DFT results

1. In₂AlF₆ (space group C2/m): DFT-r2SCAN formation energy -2.95 eV per atom
2. MoO₂Cl₂·H₂O (space group Pmn2₁): r²SCAN+rVV10 formation energy -1.45 eV per atom; vs measured: MoO2Cl2(H2O) (phase not stated): formation enthalpy -245.4 kcal/mol (298 K)
3. CsPuHCl₆ (space group P1): r²SCAN+U formation energy -1.78 eV per atom
4. TlMnTc2O8 (space group C2/m): DFT-r2SCAN formation energy -1.55 eV per atom
5. Zr₄AuC₂ (space group Cmcm): DFT-r2SCAN formation energy -0.80 eV per atom
6. La₃Ag₃In₈ (space group Immm): DFT-r2SCAN formation energy -0.49 eV per atom
7. Sr5In9 (space group R-3m): DFT-r2SCAN formation energy -0.53 eV per atom
8. CaCu₂Zn₁₀ (space group Fmmm): DFT-r2SCAN formation energy -0.16 eV per atom